Calculated properties

| crystal | space group | method | remark | result |
|---|---|---|---|---|
| ML molybdenum ditelluride contacted by copper(111) | - | r2SCAN+rVV10 with HSE06 band edges | this method failed a lab check: a barrier's change between two contacts, against spectra | n-SBH 0.556 eV; p-SBH 0.820 eV |
| Cd5Tl2Te3F6 | I-4m2 | derived from HSE06 and from an estimate of the branch point (r2SCAN+rVV10) | - | shifted branch point energy E_BP measured from the valence band edge 0.91 eV |
| platinum(110) grown on magnesium bismuthate (110) | - | r2SCAN+rVV10 | this method failed a lab check: work of separation | work of separation 2.48 J m⁻² |
| Fd-3m Si(110) on R-3 Y6WO12(01-12), fit 2 | - | r2SCAN+rVV10 with HSE06 band edges | - | valence band offset of the film with respect to the substrate 2.45 eV; conduction band offset of the film with respect to the substrate -0.856 eV |
| P63/mmc Ti(10-10) on C2/m In2Ge2O7(110) | - | r2SCAN+rVV10 | this method failed a lab check: work of separation | work of separation 4.98 J m⁻² |
| strontium titanate (100)/ruthenium diantimonide (010) interface, coincidence cell 2 | - | r2SCAN+rVV10 with HSE06 band edges | - | valence band offset of the film with respect to the substrate -1.71 eV; conduction band offset of the film with respect to the substrate 1.10 eV |
| platinum(110) grown on thallium bromide (110) | - | r2SCAN+rVV10 | - | closest atomic contact across the interface 2.48 angstrom; interface dipole (ID) 0.664 eV |
| magnesium fluoride (100) grown on beryllium sulfide (110) | - | r2SCAN+rVV10 | - | work of separation 0.724 J m⁻²; closest atomic contact across the interface 1.53 angstrom; interface dipole (ID) -0.774 eV |
| Fm-3m Ir(111) on Fm-3m Ni(111) | - | r2SCAN+rVV10 | - | work of separation 4.87 J m⁻²; closest atomic contact across the interface 2.37 angstrom; work function of the film minus that of the substrate 0.552 eV |
| Pa2HfSiN2 | I41/amd | DFT (r2SCAN) | - | volume per atom 15.7 Å3/atom |
| Fm-3m Ir(110) on I4/mmm Sr3Ti2O7(001), fit 2 | - | r2SCAN+rVV10 | - | closest atomic contact across the interface 2.12 angstrom; interface dipole (ID) 3.44 eV |
| niobium disilicide (10-10)/germanium(110) interface, coincidence cell 2 | - | r2SCAN+rVV10 with HSE06 band edges | this method failed a lab check: a barrier's change between two metals on one substrate | n-SBH 0.675 eV; p-SBH -0.00375 eV |
| potassium fluoride (100) grown on strontium molybdate (001) | - | r2SCAN+rVV10 | - | work of separation 0.548 J m⁻²; closest atomic contact across the interface 2.50 angstrom; interface dipole (ID) -1.53 eV |
| Fm-3m PbF2(111) on R-3 MgPSe3(0001) | - | r2SCAN+rVV10 | - | work of separation 0.252 J m⁻²; closest atomic contact across the interface 3.14 angstrom; interface dipole (ID) 0.0677 eV |
| strontium sulfide (100) grown on barium orthovanadate (0001) | - | r2SCAN+rVV10 | - | work of separation 0.403 J m⁻²; closest atomic contact across the interface 2.62 angstrom; interface dipole (ID) 1.68 eV |
| indium arsenide/In0.125Al0.4375Ga0.4375As0.25Sb0.75 on InP(001) | - | HSE06 with spin–orbit coupling | - | conduction band offset of the second layer with respect to the first layer 1.16 eV; valence band offset of the first layer with respect to the second layer -0.380 eV; calculated energy gap of the first layer 0.319 eV; calculated energy gap of the second layer 1.10 eV |